Simulation summary

| Formula | Case | Functional | Remark | Adiabatic ionization potential [eV] |
|---|---|---|---|---|
| gaseous VCl3(NHMe) | name: trichloro(methylamido)vanadium | CCSD(T)//ωB97X-D3(BJ) | not checked against measurements; a large triples correction; the ion is at best metastable | 8.27 |
| gaseous Mn(CF3)(CO)5 | name: pentacarbonyl(trifluoromethyl)manganese | ωB97M-V//ωB97X-D3(BJ) | not checked against measurements; far from the other functionals; the double hybrid and the other functionals disagree | 8.49 |